Crystal; Space group; System; Theory; Variation of the optical absorption onset with polarisation [eV]; Optical absorption coefficient α at 589 nm [per μm]; Photovoltaic efficiency limit for an absorber thickness of 500 nm [%]; Independent-particle electronic dielectric constant
orthorhombic silver thioarsenate; #31; gap: HSE06, wavelength: 589, thickness: 500; r²SCAN+rVV10 with independent particles and HSE06's gap; 0.34; 3.24; 24.1; 7.15